{"formula": "non-crystalline SiO2 with 4.1 surface OH groups per square nanometer", "case": "reaction [C7H17NO2Si]H* + Hf(NMe2)4 → [C7H17NO2Si]Hf(NMe2)3* + HNMe2 (Hf(NMe2)4 = tetrakis(dimethylamido)hafnium) at a full inhibitor layer of (3-aminopropyl)triethoxysilane (bound by APTES + H* → SiC7H18NO2* + C2H6O; 1.4 per nm²), less one molecule per cell,, A = 1.45 nm² per cell", "xc": "optB88-vdW//r²SCAN+rVV10", "remark": "not checked against measurements; one patch of a glass that a learned potential made; the slab has a lower form", "apparent activation energy relative to the separated reactants [eV]": -0.49}
{"formula": "a Si dangling bond (backed by one Ge, one O and one Si) near the interface of HfO2/SiO2 on Si0.5Ge0.5(001) strained to Si", "case": "0.7 Å into the Si0.5Ge0.5 from interface 1, the upper (001) face of Si0.5Ge0.5 against SiO2, total charge 0, reaction: Si• + HF → Si-F + H", "xc": "LC-ωPBE", "remark": "one path at one site in one model; the released atom ends up bonded, not free; an end point may not be fully relaxed; not checked against measurements", "forward energy barrier [eV]": 1.47, "reverse activation energy [eV]": 2.15, "EFS − EIS [eV]": -0.68}
{"formula": "PCl3 adsorbate on dimerized Si0.5Ge0.5(100), 2×1 reconstruction, every dimer atom carrying exactly one H", "case": "adsorbed without dissociation, 0.82/nm²", "xc": "r²SCAN+rVV10", "remark": "not checked against measurements; one random arrangement of the alloy", "Ead (negative values indicate attraction to the surface) [eV]": -0.34}
{"formula": "homogeneous gas-phase protolytic reaction between SiH2Cl2 and HCl producing SiHCl3 and H2", "xc": "ωB97X-D3(BJ)", "length of the newly formed Si–Cl bond in the first product [Å]": 2.03, "first-product Mayer bond order for the newly created Si–Cl bond": 1.22, "q_Hirshfeld(Si) in product 1 [e]": 0.35, "d(H–H) of the new bond in the second product [Å]": 0.76, "MBO of the newly formed H–H bond in the second product": 1.00}
{"formula": "amorphous In-Zn oxide (In:Zn = 1:3)", "case": "Zn atom (bonded to 5 O at 2.08 to 2.17 Å), defect-free, quenched sample 3", "xc": "r²SCAN with semicore states", "remark": "such values missed their lab check; a learned potential made the glass", "C_Q (e²qQ/h) of ⁶⁷Zn [MHz]": 21.5}
{"formula": "an isolated pair of neutral Cs and Ta atoms", "case": "lowest electronic state found", "xc": "scalar-relativistic r²SCAN", "highest occupied orbital eigenvalue εH at 0.9 Å [eV]": -4.13, "highest occupied orbital eigenvalue εH at 1 Å [eV]": -4.11, "highest occupied orbital eigenvalue εH at 1.1 Å [eV]": -4.06, "highest occupied orbital eigenvalue εH at 1.2 Å [eV]": -4.13, "highest occupied orbital eigenvalue εH at 1.3 Å [eV]": -4.25, "highest occupied orbital eigenvalue εH at 1.4 Å [eV]": -4.08}
{"formula": "gas-phase dissociative electron attachment e⁻ + InMe2(OMe) → InMe(OMe)⁻ + CH3", "xc": "B2GP-PLYP-D3(BJ)//ωB97X-D3(BJ)", "remark": "not checked against measurements", "thermochemical reaction threshold ΔE(0 K) [eV]": 0.84}
{"formula": "an isolated pair of neutral B and Ga atoms", "case": "lowest electronic state found, the interaction energy over the bare nuclei's repulsion", "xc": "scalar-relativistic r²SCAN", "remark": "not checked against measurements", "screening function χ at an internuclear separation of 0.8 Å": 0.0240, "screening function χ at an internuclear separation of 0.9 Å": 0.0173, "screening function χ at an internuclear separation of 1 Å": 0.0125, "screening function χ at an internuclear separation of 1.1 Å": 0.00889, "screening function χ at an internuclear separation of 1.2 Å": 0.00605, "screening function χ at an internuclear separation of 1.3 Å": 0.00375}
{"formula": "gaseous IrOCl3", "case": "name: trichlorooxoiridium", "xc": "ωB97M-V//ωB97X-D3(BJ)", "remark": "a ground state's spin is unsure", "E(anion, optimized) − E(anion, neutral geometry) [eV]": -0.94}
{"formula": "gas-phase reaction SnMe2(NMe2)2 → SnMe(NMe2)2 + Me", "xc": "a collision-limit estimate on ωB97M(2)//PBE0-D3(BJ)", "remark": "not checked against measurements", "log10 of the upper-bound first-order rate constant (s⁻¹) in the high-pressure limit at 200 °C": -12.3, "log10 of the upper-bound first-order rate constant (s⁻¹) in the high-pressure limit at 300 °C": -6.9, "log10 of the upper-bound first-order rate constant (s⁻¹) in the high-pressure limit at 400 °C": -3.1}
{"formula": "step in which adsorbed CH2CH and adsorbed O react to give adsorbed C2H2 and adsorbed OH on Cu(111)", "xc": "r²SCAN+rVV10//rev-vdW-DF2", "remark": "not checked against measurements", "ΔE_rxn (species adsorbed separately) [eV]": -0.66}
{"formula": "baddeleyite-type hafnium oxide", "case": "pair made of an interstitial fluorine atom and an interstitial hydrogen atom, charge -1, spin 1/2, about C1 symmetry, nucleus: Hf with 7 O at 2.05 to 2.22 Å, 3.39 Å from the atom with the most spin", "xc": "DD-PBE0 on HSE06 geometries", "remark": "hardly checked against measurements for such a metal; this charge is never the stable one; the orbital term is left out, and may be large; the isotropic part lacks core polarization", "Hf-177 isotropic HFCC [MHz]": 19.0, "¹⁷⁷Hf anisotropic hyperfine parameter b (A∥ = a + 2b) [MHz]": -0.82}
{"formula": "Ir(111) at zero adsorbate coverage", "case": "etch step O3(g) → O (on 1 Ir) + O2 (on 2 Ir) (O3 breaking its O-O bond), surface area of 1.02 nm² per cell", "xc": "r²SCAN+rVV10", "remark": "not checked against measurements", "energy of adsorption before the reaction step (negative if bound) [eV]": -2.90}
{"formula": "the reaction cyclo[CH2CH2CH2CHCH]* → cyclo[CH2CH2CHCHCH]* + H* on Mo(111)", "xc": "harmonic transition-state theory on rev-vdW-DF2", "remark": "this method missed its lab check on barriers", "log10 of the forward rate constant in s⁻¹ at 200 °C": 11.3, "log10 of the forward rate constant in s⁻¹ at 300 °C": 11.6, "log10 of the forward rate constant in s⁻¹ at 400 °C": 11.8, "log10 of the reverse rate constant in s⁻¹ at 300 °C, per site at unit coverages": 7.8, "common logarithm of the reaction probability per molecule striking the surface from the gas at 300 °C": 0.0}
{"formula": "an isolated pair of neutral H and Ta atoms", "case": "lowest electronic state found, relative to the separate atoms", "xc": "scalar-relativistic PBE0", "remark": "not checked against measurements", "pair interaction energy at an interatomic distance of 0.3 Å [eV]": 492.3, "pair interaction energy at an interatomic distance of 0.35 Å [eV]": 337.2, "pair interaction energy at an interatomic distance of 0.4 Å [eV]": 239.3}
{"formula": "SrHg2", "sg": "P6/mmm", "case": "r2SCAN structure", "xc": "LAK + Boltzmann transport with a constant mean free path", "remark": "not checked against measurements; the lattice has imaginary phonons at 295 K in one or more functionals", "relative resistivity change in a transverse magnetic field (orbital effect, averaged over three axes, B times mean free path of 100 T nm) [%]": 1.7, "relative resistivity change in a transverse magnetic field (orbital effect, averaged over three axes, B times mean free path of 1000 T nm) [%]": 37, "relative resistivity change from orbital motion in a longitudinal magnetic field, averaged over three axes at Bℓ = 100 T nm [%]": 0.57, "relative resistivity change from orbital motion in a longitudinal magnetic field, averaged over three axes at Bℓ = 1000 T nm [%]": 11}
{"formula": "interstitial H2 in a-InGaZnO with In:Ga:Zn = 2:1:1", "case": "averaged over sites lining the voids", "xc": "HISS + transition-state theory with r²SCAN prefactors", "remark": "a learned potential made the glass; not checked against measurements", "log10 of the lowest-barrier hop's rate per second, charge 0, H2 moving to another site, at 100 °C": -1.3, "log10 of the lowest-barrier hop's rate per second, charge 0, H2 moving to another site, at 250 °C": 2.7, "log10 of the lowest-barrier hop's rate per second, charge 0, H2 moving to another site, at 400 °C": 4.9}
{"formula": "bare Ge(100), with buckled dimers (p(2×2))", "case": "etch step (*Ge)2(*GeF)GeF → (*Ge)2GeF2 + *Ge (F moving from its neighbour; once the site has reacted with 1 F2), 1.28 nm² cell", "xc": "r²SCAN+rVV10", "interatomic Ge-F distance in the activated complex (bond made by the reaction) [Å]": 1.89, "germanium-fluorine distance in the transition-state geometry, for the bond that breaks [Å]": 2.31, "ν_imag of the transition state (lower bound) [cm⁻¹]": 106}
{"formula": "bare (0001) face of ruthenium", "case": "reaction C6H13S* → C6H12 + SH* at a full inhibitor layer of hexanethiol (bound by HexSH → C6H13S* + ½ H2; 5.7 per nm²), A = 1.57 nm² per cell", "xc": "RPBE//r²SCAN+rVV10", "remark": "r2SCAN+rVV10 missed its lab check on layers' densities and losses; other bonds change too", "reaction energy ΔE, products fully separated [eV]": 0.07, "desorption energy of the gaseous by-product [eV]": -1.24}
{"formula": "gaseous AlFBr2⁺", "case": "doublet, cation of: dibromofluoroaluminium", "xc": "ωB97X-D3(BJ)", "net Hirshfeld charge on the Al atom [e]": 0.80, "net Hirshfeld charge on the F atom [e]": -0.23, "Hirshfeld charge q(Br) per atom [e]": 0.21, "Al Hirshfeld spin population": 0.01, "F Hirshfeld spin population": 0.00, "Hirshfeld ρs per Br atom": 0.50}
{"formula": "polar orthorhombic (Pca21) HfO2 with La on 3.12% of the cation sites and Ta on 3.12% of the cation sites", "case": "stress-free, one quasi-random Hf30LaTaO64 cell, single domain, axis 1 the long one and 3 along the polarization as counted from fluorite", "xc": "r²SCAN+rVV10", "remark": "not checked against measurements", "piezoelectric constant e33 [C/m2]": -1.51, "piezoelectric constant e31 [C/m2]": -1.77, "piezoelectric constant e32 [C/m2]": -1.47, "piezoelectric constant e15 [C/m2]": -0.25, "piezoelectric constant e24 [C/m2]": 0.67}
{"formula": "Ru/o-Hf0.5Zr0.5O2/Ru stack in short circuit ((111)-oriented Pca2_1 film, (0001)-oriented metal)", "case": "6 cation planes thick, ordered alloy, hcp Ru strained to fit the film, abrupt single-domain model, polarization counted from cubic fluorite, with Y in place of all the outermost cations and 1/2 O removed for each outermost cation at its top interface, polarized toward the top interface", "xc": "RPBE on r²SCAN+rVV10 geometries", "remark": "the same calculation in HSE06 missed its lab check", "electron barrier height for polarization directed away from the interface [eV]": 1.58, "Φn (P pointing toward the interface) [eV]": 1.86, "hole Schottky barrier height with polarization pointing away from the interface [eV]": 2.49, "p-type Schottky barrier with polarisation pointing towards the interface [eV]": 2.21}
{"formula": "one sulfur atom replacing silicon 2.1 Å into CsCl-type RuSi from the (110) facet terminated by ruthenium and silicon", "xc": "r²SCAN+rVV10 on rescaled rev-vdW-DF2 geometries", "remark": "the same calculation in rev-vdW-DF2 missed its lab check on pure metals", "energy to replace one silicon atom with sulfur, using gaseous H2S minus H2 as the source and solid silicon as the sink [eV]": 2.19, "segregation energy relative to the equivalent site 4.2 Å below the surface (negative if this site is favored) [eV]": -0.25}
{"formula": "AlF2I* -> AlF2* + I* on γ-TiAl(110) with Al termination", "xc": "rev-vdW-DF2", "remark": "this method puts whole depositions too far uphill", "ΔE_rxn (species adsorbed separately) [eV]": 0.26}